Simulation summary

low-density a-InGaZnO<sub>4</sub> (ρ = 5.53 g/cm³), Zn atom (bonded to 4 O; 3.88 Å from the defect) at interstitial H (charge +1; as a hydroxyl; nearest metals In at 2.6 Å, In at 2.7 Å, Zn at 2.8 Å, Zn at 3.0 Å and In at 3.1 Å) / HSE06 on r2SCAN geometries (remark: such values missed their lab check; a learned potential made the glass) / ⁶⁷Zn NQCC (C_Q) 22.6 MHz